DFT results

OH-terminated m-HfO2(001) (7.6 bridging OH nm⁻²), surface Hf atom (bonded to 6 O, and to O of the adsorbate; 1.1 Å below the adsorbate-free surface's top heavy atom) beside intact adsorbed acetylacetone (enol), adsorbate coverage of 0.95 per nm² by PBEsol ΔSCF on r2SCAN+rVV10 geometries (remark: its lab check passed, but had no case like this; its calibration, in a metal, may not carry over; at best metastable, as a reacted form is lower; less sure for a transition metal in a compound) -> E_B(Hf 4f7/2) (adsorbate-free surface E_vac = 0, calibrated to one experimental line) 21.02 eV